Simulation summary

r2SCAN meta-GGA predicts that AuRh(SO4)2 (space group C2/m) has an avg. Bader charge (Au) of 0.70 e, an avg. Bader charge (Rh) of 1.59 e, an avg. Bader charge (S) of 4.07 e and an avg. Bader charge (O) of -1.30 e. r2SCAN meta-GGA gives Sr2YPd9 intermetallic (space group R-3m) an avg. Bader charge (Sr) of 1.33 e, an avg. Bader charge (Y) of 1.89 e and an avg. Bader charge (Pd) of -0.50 e. r2SCAN+rVV10 gives terbium diantimonide (space group Cmce) an avg. Bader charge (Tb) of 1.56 e and an avg. Bader charge (Sb) of -0.78 e. r2SCAN meta-GGA predicts that TiMo2Sn intermetallic (space group Ama2) has an avg. Bader charge (Ti) of 1.18 e, an avg. Bader charge (Mo) of -0.24 e and an avg. Bader charge (Sn) of -0.71 e.